| crystal | case | theory | remark | result |
|---|---|---|---|---|
| gas-phase reaction Ti(tBu)4 → TiH(tBu)3 + Me2C=CH2 | - | PBE0-D3(BJ) | not checked against measurements | reaction enthalpy at 298 K 102.7 kJ/mol; reaction entropy at 298 K and 1 bar 217 J/(mol K) |
| gas-phase reaction Sb(NEtMe)3 → Sb(NHMe)(NEtMe)2 + C2H4 | - | r²SCAN-D4//PBE0-D3(BJ) | not checked against measurements | reaction enthalpy at 298 K 83.8 kJ/mol |
| gas-phase reaction Al(dmap)Cl2 → Al(CH3)Cl2 + CH3N(CH3)CH2CHO | dmap: 1-dimethylamino-2-propoxide | r²SCAN-D4//PBE0-D3(BJ) | not checked against measurements | reaction enthalpy at 298 K 299.7 kJ/mol |
| the gas-phase reaction Al(CH3CH(CH3)O)(CH3)2 + cyclo[OSiH2OSiH2OSiH2OSiH2] → Al(OSiH2OSiH2OSiH2OSiH2CH3)(CH3CH(CH3)O)(CH3) | second reactant: a molecular model of a siloxane ring of four Si; surface modeled: silica | PBE0-D3(BJ)//ωB97X-D3(BJ) | not checked against measurements; the new group bends back onto the metal, which a surface may not allow | reaction enthalpy at 298 K -140.5 kJ/mol |
| gas-phase reaction SiH3OH → SiH2OH + H | - | RPBE//PBE0-D3(BJ) | not checked against measurements | reaction enthalpy at 298 K 353.0 kJ/mol |
| gas-phase reaction WOBr → WBr + O | - | rev-vdW-DF2//PBE0-D3(BJ) | not checked against measurements | reaction enthalpy at 298 K 781.9 kJ/mol |
| the gas-phase reaction Mo(O)HF2 → MoOF + HF | - | PBE0-D3(BJ) | not checked against measurements | reaction enthalpy at 298 K 223.6 kJ/mol; reaction entropy at 298 K and 1 bar 142 J/(mol K) |
| gas-phase reaction SiMe3(NHiPr) → SiHMe3 + HN=CMe2 | - | PBE0-D3(BJ) | not checked against measurements | reaction enthalpy at 298 K 140.4 kJ/mol; reaction entropy at 298 K and 1 bar 164 J/(mol K) |
| gas-phase reaction VO(OiPr)3 → VO(OH)(OiPr)2 + propene | - | PBE0-D3(BJ) | not checked against measurements | reaction enthalpy at 298 K 84.0 kJ/mol; reaction entropy at 298 K and 1 bar 197 J/(mol K) |
| gas-phase reaction Zn(NEtMe)2 + HF → ZnF(NEtMe) + HNEtMe | - | PBE0-D3(BJ) | not checked against measurements | reaction enthalpy at 298 K -52.2 kJ/mol; reaction entropy at 298 K and 1 bar 38 J/(mol K) |
| gas-phase reaction Rh(CH2CHCH2)3 → Rh(CH2CHCH2)2 + CH2CHCH2 | - | CCSD(T)//PBE0-D3(BJ) | not checked against measurements; the program warned about an electronic state | reaction enthalpy at 298 K 244.6 kJ/mol |
| gas-phase reaction Mo(NtBu)2(StBu)2 → Mo(NtBu)2(SH)(StBu) + Me2C=CH2 | - | ωB97M-V//PBE0-D3(BJ) | not checked against measurements | reaction enthalpy at 298 K 79.9 kJ/mol; Gibbs energy of reaction at 298 K and 1 bar 19 kJ/mol; Gibbs energy of reaction at 500 K and 1 bar -24 kJ/mol; Gibbs energy of reaction at 700 K and 1 bar -67 kJ/mol |
| the gas-phase ligand exchange MoOF4 + AlH3 → MoH(O)F3 + AlH2F | - | PW6B95-D3(BJ)//ωB97X-D3(BJ) | not checked against measurements | reaction enthalpy at 298 K -76.7 kJ/mol |
| gas-phase ligand exchange InCp + Al(CH3)3 → In(CH3) + Al(CH3)2Cp | - | PW6B95-D3(BJ)//ωB97X-D3(BJ) | not checked against measurements | reaction enthalpy at 298 K 100.7 kJ/mol |
| gas-phase reaction NiCp(NO) → NiCp + NO | - | PBE0-D3(BJ) | not checked against measurements | reaction enthalpy at 298 K 272.9 kJ/mol; reaction entropy at 298 K and 1 bar 190 J/(mol K) |
| the gas-phase reaction Mo((CH3)3CN)2Cl2 → Mo((CH3)3CN)(NH)Cl2 + CH3C(CH2)CH3 | - | PBE0-D3(BJ) | not checked against measurements | reaction enthalpy at 298 K 113.3 kJ/mol; reaction entropy at 298 K and 1 bar 190 J/(mol K) |